DFT results

gaseous Ir(SiHF2)(CO)4 by ωB97X-D3(BJ) -> permanent dipole moment 3.09 D
monoclinic HfO2, (La_Hf–Nb_Hf) defect complex, charge +1, spin 1/2, about C1 symmetry, nucleus: O with 2 Hf at 2.04 to 2.09 Å, 1 O at 2.09 Å and 1 La at 2.35 Å, 2.09 Å from the atom with the most spin by r²SCAN on HSE06 geometries -> ¹⁷O quadrupole coupling constant -7.00 MHz, atomic spin population (Voronoi partitioning) 0.444 electrons
amorphous phase of In-Ga-Zn-O with 1:4:1 cation stoichiometry, O atom (bonded to 3 Ga; 2.60 Å from the defect) at interstitial H (charge +1; as a hydroxyl; nearest metals Ga at 2.5 Å, Ga at 2.6 Å, Ga at 2.6 Å, Ga at 3.1 Å and Ga at 3.2 Å) by HSE06 on r²SCAN geometries (remark: such values missed their lab check; a learned potential made the glass) -> ¹⁷O QCC (C_Q) 6.54 MHz
RhSi [Pnma], added Nb atom, having taken the site of one Rh, which it pushed off by r²SCAN -> net Bader charge of niobium 1.22 e, μ(Nb) 0 Bohr magnetons, trace of the relaxation volume tensor 26.3 Å^3, nearest Nb–Rh separation 2.45 angstrom, nearest Nb–Si separation 2.53 angstrom
antipolar Pbca phase of HfO2 with Al and Mo substituted on 12.5% and 6.25% of the cation sites, respectively, 0 GPa, Hf26Al4Mo2O64 quasirandom supercell, single configuration by r²SCAN+rVV10 -> cell volume divided by the number of cation sites 32.02 Å^3
alpha-quartz SiO2, (Al_Si–S_O) defect complex, lowest-energy structure taken separately for each charge by DD-r²SCAN (remark: the supercell may bias an open shell's anisotropy; not checked against measurements) -> algebraically smallest eigenvalue of Pij, the elastic dipole tensor, in the 0 charge state (positive if the crystal expands) 1.5 eV, intermediate eigenvalue of the elastic dipole tensor in charge state 0 (positive for lattice expansion) 4.8 eV, largest principal value of the elastic dipole tensor in charge state 0 (positive for lattice expansion) 9.5 eV
(100)-oriented Si0.5Ge0.5 with a bare surface (tilted dimers, p(2×2) superstructure), surface Si atom (bonded to 2 Si and Ge, and to O of the adsorbate; 0.6 Å below the adsorbate-free surface's top heavy atom) beside intact adsorbed acetylacetone (enol), 0.82 nm⁻² coverage by r²SCAN ΔSCF on r²SCAN+rVV10 geometries (remark: one random arrangement of the alloy) -> Si 2p3/2 core-level binding energy (CLBE, from the surface's pre-adsorption vacuum level, aligned to one measured peak) 104.84 eV, Si 2p3/2 CLS relative to the substrate component 0.64 eV, initial-state component of the Si 2p3/2 binding energy shift with respect to the substrate line 0.31 eV, final-state relaxation term in BE(Si 2p3/2) − BE(substrate Si 2p3/2) 0.33 eV
gas-phase oxidative addition Rh(EtCp) + CH3CH2I → Rh(C2H5)(EtCp)I by PBE0-D3(BJ)//ωB97X-D3(BJ) (remark: the same calculation in ωB97M-V missed its lab check on transition metals' reaction enthalpies) -> ΔH_rxn at 298 K -270.9 kJ mol⁻¹
non-polar orthorhombic (Pbcn) Hf0.5Zr0.5O2 with Ti on 12.5% of the cation sites, clamped to the polar phase's (001) plane at 0% biaxial strain, in its own lowest orientation, one quasi-random Hf14Zr14Ti4O64 cell by r²SCAN+rVV10 (remark: not checked against measurements) -> short lattice constant of the pseudocubic cell 4.996 angstrom, middle pseudocubic lattice parameter 5.236 angstrom, largest of the three pseudocubic cell lengths 5.553 angstrom
H2* → 2 H* on Al-terminated Al3Ti(110) with 11.4 Cl atoms per nm² preadsorbed, lateral cell area: 1.4 nm² by harmonic transition-state theory on optB88-vdW//rev-vdW-DF2 (remark: the same calculation in rev-vdW-DF2 missed its lab check on clean surfaces' barriers; the surface itself rearranges; the layer rearranges into a lower form than its reference; an adsorbed state may be short-lived; the layer has a lower arrangement that the search missed; the barrier may be far too high, as the path may not begin at the reactant's lowest pose; may include a further rebuilding of the surface; a lower path may have been missed; DFT didn't follow the whole path) -> 300 °C reverse rate constant per site at unit coverages, log10(k/s⁻¹) 2.9
AlN, (Li_Al–Ti_Al) defect complex, charge 0, spin 1/2, about Cs symmetry, nucleus: N with 4 Al at 1.89 to 1.91 Å, 2.88 Å from the atom with the most spin, mean of 2 alike by PBEsol on HSE06 geometries -> isotropic hyperfine parameter A_iso of ¹⁴N 2.40 MHz, ¹⁴N dipolar HFCC A_dip (A∥ = A_iso + 2A_dip) 2.59 MHz, CQ(¹⁴N) 0.23 MHz, atomic spin population (Voronoi partitioning) 0.049 electrons
amorphous InGaZnO4 quenched at 270 K/ps, O atom (of a hydroxyl; neighbours In at 2.15 Å (which has 5 O), In at 2.19 Å (6 O); H at 0.972 Å; 0.97 Å from the defect) at interstitial H (charge +1; as a hydroxyl; nearest metals Zn at 2.6 Å, In at 2.6 Å, In at 2.7 Å, Ga at 3.4 Å and Ga at 3.4 Å) by LAK with a full core hole on r²SCAN geometries (remark: such values missed their lab check; a learned potential made the glass) -> O K-edge NEXAFS onset shift referenced to the same atom without the defect 2.42 eV, ΔE_centroid (O K-edge XAS, relative to the same atom without the defect) 0.92 eV
clean (110) AlAs, reaction As4(g) → As4* (adsorption of a growth species), lateral cell size 1.36 nm² by r²SCAN+rVV10 (remark: its k-points omit Γ, so the gap may be too wide) -> pre-adsorption slab HOMO vs. E_vac -5.81 eV, lowest unoccupied level of the slab before adsorption, relative to vacuum -3.96 eV, slab HOMO level with the molecule adsorbed, relative to the vacuum level -5.29 eV, lowest empty level of the slab after adsorption of the molecule, with respect to the vacuum level -3.51 eV
antipolar orthorhombic Hf0.5Zr0.5O2 (space group Pbca) in which yttrium substitutes for 3.12% of the cations and fluorine for 1.56% of the anions, 0 GPa, Zr16Hf15YO63F quasirandom supercell, single configuration by r²SCAN+rVV10 -> cell volume divided by the number of cation sites 33.47 Å^3
Ge, vanadium interstitial, at the measured lattice, charge +1, spin 2, about Td symmetry, nucleus: Ge with 4 Ge at 2.43 to 2.51 Å and 1 V at 2.57 Å, 2.57 Å from the atom with the most spin, mean of 4 alike by HSE (remark: a mean over unlike nuclei or directions) -> atomic spin population (Voronoi partitioning) 0.054 electrons, s contribution to the site's PAW-sphere spin magnetisation -0.005 electrons, d-orbital spin population in the atom's PAW sphere 0.013 electrons
the gas-phase dissociative electron attachment e⁻ + Nb(iPr)Cl4 → Nb(iPr)Cl3⁻ + Cl by PBE0-D3(BJ)//ωB97X-D3(BJ) (remark: not checked against measurements) -> thermochemical threshold at 0 K 1.15 eV
CeO2 [Fm-3m], cleavage on the (110) plane, fluorite-type structure, with a stepped cut in a cell of 3.85 × 10.88 Å by r²SCAN+rVV10 on r²SCAN geometries (remark: not checked against measurements; may depend on the slab's thickness) -> work of cleavage into two relaxed surfaces with the energetically most favourable structure found at the r2SCAN level 2.66 J/m2
zinc-blende InP [F-43m], N on P's site next to interstitial H, charge 0, C3v symmetry, local vibrational mode: the highest of 4, mainly a stretch of N-H by r²SCAN -> proportion of the vibrational mode's kinetic energy localised on the hydrogen of the defect 0.93, proportion of the vibrational mode's kinetic energy localised on the nitrogen of the defect 0.07, vibration angle of the defect's H atom from a ⟨111⟩ direction 0 deg
a free-standing (110) film of 6 cation layers cut from rutile (P42/mnm) TiO2, 2×1 cell, bare, doped with 2 Al for Ti and 1 O vacancy per 38 Å² cell, dopants in the outermost cation layer by r²SCAN+rVV10 (remark: this method missed its lab check) -> segregation energy relative to the film center (negative = favorable) -0.101 eV per Al
the reaction Ir(MeCp)(cod)* → Ir(cyclo[C(CH2)CHCHCHCH])(cod)* + H* on Ir(211) precovered with 1.1 (MeCp) per nm², 1.82 nm² cell, cod: 1,5-cyclooctadiene by harmonic transition-state theory on RPBE//rev-vdW-DF2 (remark: an adsorbate's ring lies on the surface, and has nearly left its metal; may be too fast, as any rise to the separated fragments isn't counted) -> base-10 logarithm of the forward reaction rate constant in s⁻¹ at 200 °C 6.7, base-10 logarithm of the forward reaction rate constant in s⁻¹ at 300 °C 7.7, base-10 logarithm of the forward reaction rate constant in s⁻¹ at 400 °C 8.4
gaseous GeMe3(dmp), name: (3-dimethylaminopropyl)trimethylgermane by ωB97X-D3(BJ) -> q_Hirshfeld(Ge) 0.39 e, net Hirshfeld charge of each methyl (CH3) ligand -0.10 e, Hirshfeld charge on the 3-dimethylaminopropyl ligand -0.08 e
t-PbZr0.5Ti0.5O3(001) (space group P4mm) between Ir-terminated IrAl(001) electrodes in short circuit, 16 cation planes thick, ending in (Zr,Ti)O2 below and PbO above, ordered alloy, CsCl-type IrAl strained to fit the film, abrupt single-domain model, polarized toward the top interface, planes counted from the interface that the polarization points away from by r²SCAN+rVV10 (remark: not checked against measurements; the electrode is strained by up to 5.7%) -> local cation–anion polar displacement normal to the interface at cation plane 7 0.36 angstrom, local cation–anion polar displacement normal to the interface at cation plane 8 0.48 angstrom, local cation–anion polar displacement normal to the interface at cation plane 9 0.36 angstrom, local cation–anion polar displacement normal to the interface at cation plane 10 0.48 angstrom, local cation–anion polar displacement normal to the interface at cation plane 11 0.36 angstrom, local cation–anion polar displacement normal to the interface at cation plane 12 0.48 angstrom
MgZnO2(Pmc21):Sb_Mg 6.25%, 1.3×10²¹ cm⁻³, ordered alloy, periodic array of neutral dopants, at the undoped r2SCAN lattice, a competing form, site symmetry m by r²SCAN (remark: not checked against measurements) -> energy relative to the preferred form with site symmetry m 0.11 eV, ⟨dNN⟩ around Sb 2.240 angstrom, smallest interatomic separation between Sb and its nearest neighbors (NN) 2.078 angstrom, longest first-neighbour distance around the antimony atom 2.584 angstrom, shift of Sb away from its nominal lattice site 0.27 angstrom, supercell magnetic moment per dopant atom 0.92 Bohr magnetons
hydroxylated hexagonal La2O3(0001) surface at a coverage of 10.0 OH nm⁻², C atom (in C6H19N3OTa; bonded to 3 H and N; one of 6 alike) of the adsorbed product of the step O-Ta(NMe2)4* + H2O → O-Ta(NMe2)3(OH)* + HNMe2 (earlier: Ta(NMe2)5 binds at O-H and loses NMe2 as HNMe2), 0.83 nm⁻² coverage by r²SCAN on r²SCAN+rVV10 geometries (remark: one of several forms of this termination; the surface is metastable, as it has a lower form; the product may have lower forms) -> initial-state Bader charge of C (no core hole) 0.38 e, peak-to-peak variation of the initial-state carbon 1s shift among like atoms 0.50 eV